Computed values

Compound & Space group & System & Theory & Remark & Result \\
\hline
Na3As & P63cm & - & DD-r2SCANH with spin-orbit coupling & - & offset of the lowest direct gap above the band gap computed with DD-r²SCANH 0.00 eV \\
Zn2PCl & P212121 & - & HSE06 & - & cell volume per atom 24 Å3/atom \\
Sn8PtSr7O24 & P1 & - & r2SCANh & - & cell volume per atom 13 Å3/atom \\
silicon ditelluride & I-42d & - & r2SCAN+rVV10 & - & cell volume per atom 33 Å3/atom \\
Al2In2Hf8N5 & R-3m & - & r²SCAN & - & ΔH_f -1.2 eV atom⁻¹ \\
Bi2LaO4I & P4/mmm & element: O, temperature: 1200, vacancies: 2 & PET-MAD corrected by r2SCAN, by classical dynamics & - & log10 O self-diffusivity (or upper limit) in MD simulations with a DFT-corrected force field at T = 1200 K and 2% O-site vacancy concentration -5.58 cm²/s; log O-ion conductivity (or upper bound) at 1200 K with 2% O vacancies 0.12 log₁₀ of S/cm; Arrhenius barrier E_act for O diffusion at a vacancy fraction of 2% on O sites, by MD with a DFT-corrected force field 0.32 eV \\
(11-1)-oriented zinc titanium nitride surface & Cm & - & r2SCAN+rVV10 & may be polar & γ_surf 2.0 J/m² \\
Zr32N43 & P-1 & - & r²SCAN & - & ΔH_f -1.7 eV atom⁻¹ \\
(010)-oriented Sc2Ba2O5 surface & Pbam & - & r²SCAN & - & γ_surf 0.8 J/m² \\
ZnMn3B4 & Pmmm & - & r²SCAN & - & cell volume per atom 9 Å3/atom \\
Bi8ZnNi7Mg8 & F-43m & - & r2SCAN+rVV10 & - & cell volume per atom 20 Å3/atom \\
Li2PtGa & F-43m & - & r²SCAN & - & D_calc 8.51 g/cm^3; energy relative to competing phases -46 meV/atom; cohesive energy E_c 3.61 eV atom⁻¹; DOS at E_F 0.33 per eV per atom \\
PbHf2O6 & P321 & - & r²SCAN & - & magnetic moment 0.0 μB/atom \\
PtMo & P4/nmm & nonmagnetic calculation & r²SCAN & - & ΔH_f -0.2 eV atom⁻¹ \\
Al9Au2PtBa3 & P4/nmm & - & r²SCAN & - & K_0 69 GPa \\
Ti2AlGaCs2O8 & P21 & - & r²SCAN & - & magnetic moment 0.0 μB/atom \\